Simulation summary

crystal; space group; system; functional; workfunction [eV]
Ru2CoNi2Al5; P4/mmm; (110) surface, 8.3 Å film; r2SCAN meta-GGA; 4.88
AlCu4; No. 87; (1 1 0) facet, 12.2 Å slab; N12; 3.91
IrPTe; -; (100) film, about 10 Å thick (on the ordered crystal's own axes), with S for the outermost Te; DFT (PBEsol); 5.03
InMg7Sn2; No. 139; (1 0 0) facet, 9.6 Å slab; DFT (PBEsol); 3.66
Ge4Ta3Zr2; No. 14; (1 0 0) facet, 13.0 Å slab; HSE06 hybrid DFT; 4.58
Mo6Nb5Ti; No. 71; (0 0 1) facet, 20.3 Å slab; HISS; 4.75
FePt5Zn4; No. 123; (1 1 0) facet, 7.9 Å slab; optB88-vdW; 4.54
AlC4Nb2Ti; No. 12; (0 1 0) facet, 7.7 Å slab; DFT (PBEsol); 4.29
FePt4; No. 87; (1 1 0) facet, 13.0 Å slab; HSE06 hybrid DFT; 5.12
AsOsZr; No. 189; (10-10) facet, 17.0 Å slab; HSE06 hybrid DFT; 3.78
AuInZr; No. 186; (11-20) facet, 9.1 Å slab; HSE06 hybrid DFT; 4.34
AuNiPdSn2; No. 156; (11-20) facet, 4.4 Å slab; r2SCAN meta-GGA; 4.65